DFT results

When a film of cubic TmAu (100) on cubic BP (110) is calculated with r2SCAN+rVV10 (remark: this method failed a lab check: work of separation), the work of separation is 2.92 J/m².

We ran r2SCAN+rVV10 on a film of orthorhombic Hf3AlN (001) on PbFCl-type NdOCl (001) (remark: this method failed a lab check: work of separation) and found that its work of separation is 0.63 J/m².

We ran r2SCAN+rVV10 with HSE06 band edges on the wurtzite-stannite Cu2MgSiSe4 (010)/trigonal CaZn2As2 (10-11) heterojunction and found that its valence offset (film less substrate) is -1.31 eV and its conduction offset (film less substrate) is -0.41 eV.

When V on GaN(000-1) is calculated with r2SCAN with HSE06 band edges (remark: this method failed its lab check), the electron barrier is 0.48 eV and the hole barrier is 2.67 eV.